{"formula": "dimerized Si(100)-(2×1) slab with one Si–OH and one Si–H bond per dimer (all Si–OH on the same side of the row)", "case": "those unreacted Si-H bonds that were held in place (4 per cell) around the step O-H* + SiMe3(NMe2) → O-SiMe3* + HNMe2, 1.2 nm² cell", "xc": "finite-field PBEsol", "remark": "not checked against measurements; the product may have lower forms; each bond is taken as a local mode", "total IR absorption intensity of these bonds' stretches in the step's product state (E-field along the surface normal) [km/mol]": 54}
{"formula": "hydroxylated α-cristobalite SiO₂(101) (single silanols, 4.9 OH/nm²)", "case": "those unreacted O-H bonds that were held in place (5 per cell) around the step Hf-O-H* + SiH3(NiPr2) → Hf-O-SiH3* + HNiPr2 (earlier: HfCl4 binds at O-H and loses Cl as HCl, then H2O replaces the grafted group's Cl with OH, releasing HCl (three times)), 1.6 nm² cell", "xc": "finite-field PBEsol", "remark": "not checked against measurements; the product may have lower forms; each bond is taken as a local mode", "total IR absorption intensity of these bonds' stretches in the step's product state (E-field along the surface normal) [km/mol]": 278}